Calculated properties

* Ta5Mo (Cmmm, No. 65): r²SCAN lattice constant a 4.642 Å, lattice constant b 13.98 Å, lattice constant c 3.264 Å, density 15.68 g/cm³, mean distance to the nearest neighbour 2.803 Å, shortest distance from Mo to its first shell of neighbours 2.766 Å